First-principles data

* monoclinic Nb2Hf2C3 (space group No. 12), (001)-oriented surface, 5.3 Å thin film: r2SCAN+SOC electron work function 3.63 eV
* monoclinic AlCoCl6 (space group No. 5): rVV10 calculated VBM–CBM gap 1.21 eV
* TaSi2 (space group P3112), As substituting for Si, 1 in 18: r2SCAN lattice constant a 4.792 angstrom, unit cell dimension c 6.569 angstrom, average of the 14 shortest interatomic distances from the doping site 2.877 angstrom, relative change in volume per atom 0.624 %
* VRuRh4 (space group P2/m): r2SCAN bulk elastic modulus 279 GPa
* trigonal Mo5WN3 (space group No. 156), neutral Mo(W) center, calculated in a cell of 36 atoms: r2SCAN average DOS within approximately ±0.4 eV of the Fermi level 0.554 states/eV per atom
* hexagonal HgCaO2 (space group No. 194), (11-20)-oriented surface, 5.3 Å thin film: MACE-MPA-0 (machine-learned potential) specific surface energy 0.62 J/m^2
* orthorhombic Pd4Ge (space group No. 65), neutral H(i) center, calculated in a cell of 30 atoms: r2SCAN+SOC average DOS within approximately ±0.4 eV of the Fermi level 0.415 states/eV per atom
* trigonal TiW2Si2C5 (space group No. 156), Sb(Si) center (site 2 of 2), 1 out of 8: HSE06 average DOS within approximately ±0.4 eV of the Fermi level 0.257 states/eV per atom
* RhNiSi4 (space group R-3m), (11-20) surface, 7.8 Å film: HSE06 average DOS within approximately ±0.2 eV of the Fermi level 0.287 states/eV per atom
* tetragonal Al4Ru5Ti (space group No. 123), (110)-oriented surface, 8.5 Å thin film: HISS calculated VBM–CBM gap 0.00 eV
* orthorhombic Gd2B3C2 (space group No. 65): r2SCAN formation enthalpy -0.58 eV per atom
* Na2MnH6 (space group Fm-3m): LDA V/N 9.9 Å³ per atom
* monoclinic V2SnPtSe8 (space group No. 12): r2SCAN+D3(BJ) (remark: doubtful: it includes the strain energy of another functional's geometry) formation enthalpy -0.55 eV per atom
* Sc3Ir2Ga4 (space group C2/m): PBEsol formation enthalpy -0.81 eV per atom
* tetragonal ZnNi5Sc4 (space group No. 123), (110)-oriented surface, 6.6 Å thin film: PBEsol average DOS within approximately ±0.2 eV of the Fermi level 0.666 states/eV per atom
* rhombohedral ordered Mg0.25Cd0.75S0.25Te0.75 (space group No. 160), (11-20)-oriented surface, 8.9 Å thin film: HSE06 calculated VBM–CBM gap 2.45 eV